Computed values

Si₀.₅Ge₀.₅(100)-(2×1):H surface (one H per dimer atom), reaction Si-H* + SiH2Cl2 → Si-SiH2Cl* + HCl (ligand exchange on a hydrogen-ended surface), lateral cell area of 1.22 nm² / transition-state theory on rev-vdW-DF2//r²SCAN+rVV10 (remark: not checked against measurements; one random arrangement of the alloy) / log10 of the rate of crossing the barrier in s⁻¹ (from the gas at 1 Torr, per free site, 100 °C) -17.8 / log10 of the rate of crossing the barrier in s⁻¹ (from the gas at 1 Torr, per free site, 200 °C) -13.6 / log10 of the rate of crossing the barrier in s⁻¹ (from the gas at 1 Torr, per free site, 300 °C) -10.9 / log10 of the rate of crossing the barrier in s⁻¹ (from the gas at 1 Torr, per free site, 400 °C) -8.9 / log10 of the rate constant of crossing the barrier in s⁻¹ (from the adsorbed state, 100 °C) -9.7 / log10 of the rate constant of crossing the barrier in s⁻¹ (from the adsorbed state, 200 °C) -4.9
(101) surface of α-cristobalite SiO₂ with a single-silanol density of 4.9 nm⁻², etch step (*O)Si(CH3)3 + HCl(g) → *OH + SiCl(CH3)3(g) (HCl breaking the last Si-O back bond), 1.63 nm² slab model / transition-state theory on rev-vdW-DF2//r²SCAN+rVV10 (remark: r2SCAN+rVV10 missed its lab check on barriers) / log10 of the rate of crossing the barrier in s⁻¹ (from the gas at 1 Torr, per free site, 25 °C) -14.5 / log10 of the rate of crossing the barrier in s⁻¹ (from the gas at 1 Torr, per free site, 250 °C) -7.4 / log10 of the rate of crossing the barrier in s⁻¹ (from the gas at 1 Torr, per free site, 600 °C) -3.6 / log10 of the rate constant of crossing the barrier in s⁻¹ (from the adsorbed state, 25 °C) -7.0 / log10 of the rate constant of crossing the barrier in s⁻¹ (from the adsorbed state, 250 °C) 1.5
β-Si₃N₄ (0001) surface with NH₂ and NH densities of 6.0 and 6.0 nm⁻², respectively, reaction Mo(CO)6 → Mo(CO)5* + CO (neutral ligand's displacement), lateral cell area of 1.50 nm² / transition-state theory on RPBE//r²SCAN+rVV10 (remark: not checked against measurements) / log10 of the rate of crossing the barrier in s⁻¹ (from the gas at 1 Torr, per free site, 100 °C) -26.5 / log10 of the rate of crossing the barrier in s⁻¹ (from the gas at 1 Torr, per free site, 200 °C) -20.7 / log10 of the rate of crossing the barrier in s⁻¹ (from the gas at 1 Torr, per free site, 300 °C) -16.9 / log10 of the rate of crossing the barrier in s⁻¹ (from the gas at 1 Torr, per free site, 400 °C) -14.2
2×1-reconstructed Si(001), otherwise H-terminated, reaction SiH2Cl2(g) → SiHCl2* + H* (dissociative adsorption) at neighbouring atoms of two dimers in one row (bare Si and bare Si), lateral cell area of 2.36 nm² / transition-state theory on RPBE//r²SCAN+rVV10 (remark: r2SCAN+rVV10 missed its lab check on barriers; a barrierless path may exist) / log10 of the rate of crossing the barrier in s⁻¹ (from the gas at 1 Torr, per free site, 400 °C) 0.2 / log10 of the rate of crossing the barrier in s⁻¹ (from the gas at 1 Torr, per free site, 600 °C) 0.7 / log10 of the rate of crossing the barrier in s⁻¹ (from the gas at 1 Torr, per free site, 800 °C) 1.0 / log10 of the rate of crossing the barrier in s⁻¹ (from the gas at 1 Torr, per free site, 1000 °C) 1.3
slab of Ge(110) whose top-layer atoms are each capped with one H, etch step (*Ge)(*GeH)2GeH + MeOH(g) → (*Ge)(*GeH)2Ge(OCH3) + H2(g) (MeOH replacing H), 1.36 nm² slab model / transition-state theory on r²SCAN+rVV10 (remark: this method missed its lab check on barriers) / log10 of the rate of crossing the barrier in s⁻¹ (from the gas at 1 Torr, per free site, 25 °C) -21.4 / log10 of the rate of crossing the barrier in s⁻¹ (from the gas at 1 Torr, per free site, 250 °C) -11.2 / log10 of the rate of crossing the barrier in s⁻¹ (from the gas at 1 Torr, per free site, 600 °C) -5.6 / log10 of the rate constant of crossing the barrier in s⁻¹ (from the adsorbed state, 25 °C) -15.0 / log10 of the rate constant of crossing the barrier in s⁻¹ (from the adsorbed state, 250 °C) -3.6